Simulation summary

| crystal | system | method | remark | (+1/0) charge transition level above the VBM of monoclinic HfO₂ [eV] | (0/-1) charge transition level above the VBM of monoclinic HfO₂ [eV] |
|---|---|---|---|---|---|
| H interstitial defect in the vicinity of the monoclinic HfO₂(001)/a-SiO₂ interface | 1.5 Å into the amorphous SiO2 from interface 1, bonded to 1 O at charge +1, bonded to 1 Hf + 1 Si at charge -1 | HISS | one site in one model; a metastable level in HSE06; the H stays a proton, with its electrons on the stack's own atoms; the same calculation in HSE06 missed its lab check | 5.94 | 3.38 |